DFT results

[MACE-MPA-0 (machine-learned potential)] Ag₉In₂Bi in P2/m, no. 10 (remark: doubtful): formation energy = -0.01 eV atom⁻¹
[PBEsol] TiReS₂Te₂ in P3m1, no. 156 (remark: doubtful: it includes the strain energy of another functional's geometry): formation energy = -0.51 eV atom⁻¹
[r²SCAN] orthorhombic-I HfO2 in Pbca (remark: doubtful: it includes the strain energy of another functional's geometry): formation energy = -3.92 eV atom⁻¹; vs observed: HfO2 (hafnia): formation enthalpy = -1113 kJ/mol (298.15 K)
[PET-OMAD-S (machine-learned potential)] NbReMo₂Se₈ in Imm2, no. 44 (remark: doubtful: it includes the strain energy of another functional's geometry): formation energy = -0.69 eV atom⁻¹
[PET-OMAD-S+D3(BJ) (machine-learned potential)] ordered GaSe₀.₁₂₅S₀.₈₇₅ in P3m1, no. 156: formation energy = -0.70 eV atom⁻¹
[MACE-MPA-0 (machine-learned potential)] LiAgSn₂ in P3̄m1, no. 164: formation energy = -0.10 eV atom⁻¹
[MACE-MPA-0 (machine-learned potential)] WMo2ReSe8 in Pmm2 (remark: doubtful: it includes the strain energy of another functional's geometry): formation energy = -0.52 eV atom⁻¹
[PBE+U] Zn₂InFeO₅ in P6₃/mmc, no. 194: formation energy = -1.80 eV atom⁻¹
[MACE-MPA-0 (machine-learned potential)] InNa3Se2 in Pmmm: formation energy = -0.64 eV atom⁻¹
[optB86b-vdW] Co₂Ni in P4/nmm, no. 129: formation energy = 0.00 eV atom⁻¹
[PBE] ordered Ge₀.₇₅Si₀.₂₅ in P4̄m2, no. 115: formation energy = 0.02 eV atom⁻¹
[PET-OMat-S (machine-learned potential)] Al₃PAsSb in P3m1, no. 156: formation energy = -0.36 eV atom⁻¹
[PBEsol] Sr₂ZrHfO₆ in P4/mcc, no. 124: formation energy = -3.40 eV atom⁻¹
[LDA] PbSiCSn in Pmm2 (remark: doubtful: it includes the strain energy of another functional's geometry): formation energy = 0.43 eV atom⁻¹
[LDA] ordered GaP₀.₂As₀.₈ in R3m, no. 160 (remark: doubtful: it includes the strain energy of another functional's geometry): formation energy = -0.34 eV atom⁻¹
[PBE] In6BAs7 in R3m: formation energy = -0.05 eV atom⁻¹
[PBE+U] Gd₂Ni₁₂As₇ in P6̄, no. 174: formation energy = -0.52 eV atom⁻¹
[PBE] KBiHf₂O₆ in Amm2, no. 38: formation energy = -2.68 eV atom⁻¹
[PBEsol] Al₆P₅As in Pm, no. 6: formation energy = -0.55 eV atom⁻¹
[r²SCAN] Zn₄SSe₂Te in P3m1, no. 156: formation energy = -0.77 eV atom⁻¹
[LDA] In₂GaN₃ in Cmc2₁, no. 36 (remark: doubtful: it includes the strain energy of another functional's geometry): formation energy = -0.52 eV atom⁻¹
[LDA] ordered CdCl₁.₅Br₀.₅ in P3m1, no. 156: formation energy = -1.33 eV atom⁻¹
[PBEsol] CoInSn₂ in P6̄m2, no. 187: formation energy = 0.00 eV atom⁻¹
[PET-OMAD-S (machine-learned potential)] In2NP in P3m1: formation energy = 0.06 eV atom⁻¹